Simulation summary

Within r²SCAN, Hf$_{5}$In$_{2}$B$_{8}$ [#187] is found to have an elongation of the equilibrium shape of 1, a share of the equilibrium shape on its main form of face of 79 % and a mean surface energy of the equilibrium shape of 0.79 J/m². LaAgTeS [#166] was studied in r²SCAN+rVV10, where its elongation of the equilibrium shape equals 1, its flatness of the equilibrium shape equals 1.28, its share of the equilibrium shape on its main form of face equals 70 %, its mean surface energy of the equilibrium shape equals 0.44 J/m², its formation energy of a 5 nm particle equals -1.372 eV per atom and its sphericity of the equilibrium shape equals 0.84. Pd$_{3}$Te$_{2}$ [#63] was studied in r²SCAN+rVV10, where its elongation of the equilibrium shape equals 1.09, its flatness of the equilibrium shape equals 1.19, its share of the equilibrium shape on its main form of face equals 19 %, its mean surface energy of the equilibrium shape equals 0.85 J/m², its formation energy of a 5 nm particle equals -0.215 eV per atom and its sphericity of the equilibrium shape equals 0.96. CdBi2 [Pnnm] was studied in r²SCAN+rVV10, where its elongation of the equilibrium shape equals 1.23, its flatness of the equilibrium shape equals 1.18, its mean surface energy of the equilibrium shape equals 0.46 J/m², its formation energy of a 5 nm particle equals 0.189 eV per atom and its sphericity of the equilibrium shape equals 0.92.